Crystal & Symmetry & Method & Remark & Result \\
\hline
LaWO4Cl & Pnma & DFT (r2SCAN) & has imaginary modes & most imaginary phonon frequency -67 cm-1; highest phonon frequency 1002 cm-1 \\
PtCuF$_{6}$ & P-1, no. 2 & DFT (r2SCAN) & has imaginary modes & most imaginary phonon frequency -36 cm-1; highest phonon frequency 630 cm-1; highest longitudinal phonon frequency at gamma 629 cm-1 \\
Cs$_{2}$As$_{2}$OF$_{10}$ & P2$_{1}$/m, no. 11 & DFT (r2SCAN) & has imaginary modes & most imaginary phonon frequency -21 cm-1; highest phonon frequency 867 cm-1; highest longitudinal phonon frequency at gamma 867 cm-1 \\
Ag2Zr(BO3)2 & C2/m & DFT (r2SCAN) & has imaginary modes & most imaginary phonon frequency -144 cm-1; highest phonon frequency 1421 cm-1; highest longitudinal phonon frequency at gamma 1416 cm-1 \\
MoYCa$_{2}$O$_{6}$ & C2/m, no. 12 & r2SCAN+U & has imaginary modes & most imaginary phonon frequency -109 cm-1; highest phonon frequency 780 cm-1 \\
Pb2TiO4 & Pnma & DFT (r2SCAN) & has imaginary modes & most imaginary phonon frequency -96 cm-1; highest phonon frequency 757 cm-1; highest longitudinal phonon frequency at gamma 757 cm-1 \\
Sr3LaTa3O12 & R3m & DFT (r2SCAN) & has imaginary modes & most imaginary phonon frequency -168 cm-1; highest phonon frequency 895 cm-1 \\
MoCu$_{2}$O$_{4}$ & Fd-3m, no. 227 & DFT (r2SCAN) & has imaginary modes & most imaginary phonon frequency -28 cm-1; highest phonon frequency 764 cm-1; highest longitudinal phonon frequency at gamma 748 cm-1 \\
potassium tetrachlorozincate & Pnma, no. 62 & r2SCAN+rVV10 & has imaginary modes & most imaginary phonon frequency -35 cm-1; highest phonon frequency 342 cm-1; highest longitudinal phonon frequency at gamma 342 cm-1 \\
Sn$_{2}$BiYO$_{7}$ & Imma, no. 74 & DFT (r2SCAN) & has imaginary modes & most imaginary phonon frequency -58 cm-1; highest phonon frequency 755 cm-1 \\
K2TcCl6 & Fm-3m & r2SCAN+rVV10 & has imaginary modes & most imaginary phonon frequency -24 cm-1; highest phonon frequency 368 cm-1; highest longitudinal phonon frequency at gamma 360 cm-1 \\
ordered Ba$_{0.75}$Sr$_{0.25}$O & Pm-3m, no. 221 & DFT (r2SCAN) & has imaginary modes & most imaginary phonon frequency -78 cm-1; highest phonon frequency 423 cm-1; highest longitudinal phonon frequency at gamma 423 cm-1 \\
Ba2CoUO6 & Fm-3m & r2SCAN+U & has imaginary modes & most imaginary phonon frequency -21 cm-1; highest phonon frequency 734 cm-1 \\
HfAl$_{2}$Ba$_{3}$O$_{8}$ & P-3m1, no. 164 & DFT (r2SCAN) & has imaginary modes & most imaginary phonon frequency -95 cm-1; highest phonon frequency 938 cm-1; highest longitudinal phonon frequency at gamma 936 cm-1 \\
VMg$_{2}$BiO$_{6}$ & Cmcm, no. 63 & DFT (r2SCAN) & has imaginary modes & most imaginary phonon frequency -42 cm-1; highest phonon frequency 990 cm-1; highest longitudinal phonon frequency at gamma 983 cm-1 \\
InNaK$_{2}$F$_{6}$ & Fm-3m, no. 225 & DFT (r2SCAN) & has imaginary modes & most imaginary phonon frequency -78 cm-1; highest phonon frequency 539 cm-1; highest longitudinal phonon frequency at gamma 538 cm-1 \\
As$_{8}$Se$_{9}$ & R-3m, no. 166 & r2SCAN+rVV10 & has imaginary modes & most imaginary phonon frequency -52 cm-1 \\
Rh$_{4}$La$_{3}$Ge$_{4}$ & Immm, no. 71 & DFT (r2SCAN) & has imaginary modes & most imaginary phonon frequency -21 cm-1; highest phonon frequency 251 cm-1 \\
ScCo$_{2}$La$_{3}$O$_{9}$ & P-3m1, no. 164 & r2SCAN+U & has imaginary modes & most imaginary phonon frequency -185 cm-1; highest phonon frequency 824 cm-1 \\
BaZn$_{3}$C$_{4}$O$_{12}$ & R32, no. 155 & DFT (r2SCAN) & has imaginary modes & most imaginary phonon frequency -34 cm-1; highest phonon frequency 1608 cm-1; highest longitudinal phonon frequency at gamma 1608 cm-1 \\
Sc$_{4}$Ba$_{3}$O$_{9}$ & R-3m, no. 166 & DFT (r2SCAN) & has imaginary modes & most imaginary phonon frequency -87 cm-1; highest phonon frequency 728 cm-1 \\
Ba5Nb2O9(O2) & C2/c & DFT (r2SCAN) & has imaginary modes & most imaginary phonon frequency -17 cm-1; highest phonon frequency 856 cm-1 \\
rhodium vanadate & I4$_{1}$md, no. 109 & DFT (r2SCAN) & has imaginary modes & most imaginary phonon frequency -148 cm-1; highest phonon frequency 811 cm-1; highest longitudinal phonon frequency at gamma 811 cm-1 \\
Rb$_{3}$SiF$_{7}$ & P4/mbm, no. 127 & DFT (r2SCAN) & has imaginary modes & most imaginary phonon frequency -17 cm-1; highest phonon frequency 787 cm-1; highest longitudinal phonon frequency at gamma 783 cm-1 \\
V$_{2}$Nb$_{2}$SrO$_{11}$ & R-3m, no. 166 & DFT (r2SCAN) & has imaginary modes & most imaginary phonon frequency -69 cm-1; highest phonon frequency 1029 cm-1; highest longitudinal phonon frequency at gamma 1029 cm-1 \\
CaIrO3-type Al2O3 & Cmcm & DFT (r2SCAN) & has imaginary modes & most imaginary phonon frequency -155 cm-1; highest phonon frequency 918 cm-1; highest longitudinal phonon frequency at gamma 918 cm-1 \\
silver indium selenide & R3m, no. 160 & r2SCAN+rVV10 & has imaginary modes & most imaginary phonon frequency -17 cm-1 \\
SrLa2TiN4 & Cmcm & DFT (r2SCAN) & has imaginary modes & most imaginary phonon frequency -100 cm-1; highest phonon frequency 802 cm-1; highest longitudinal phonon frequency at gamma 802 cm-1 \\
In$_{3}$AgTe$_{4}$ & P-4m2, no. 115 & r2SCAN+rVV10 & has imaginary modes & most imaginary phonon frequency -24 cm-1 \\
SnHfSi$_{2}$O$_{7}$ & C2, no. 5 & DFT (r2SCAN) & has imaginary modes & most imaginary phonon frequency -68 cm-1; highest phonon frequency 1078 cm-1; highest longitudinal phonon frequency at gamma 1078 cm-1 \\
RhAlLa$_{2}$O$_{6}$ & Fm-3m, no. 225 & DFT (r2SCAN) & has imaginary modes & most imaginary phonon frequency -212 cm-1; highest phonon frequency 825 cm-1 \\
SnGeF6 & Fm-3m & DFT (r2SCAN) & has imaginary modes & most imaginary phonon frequency -62 cm-1; highest phonon frequency 648 cm-1; highest longitudinal phonon frequency at gamma 640 cm-1 \\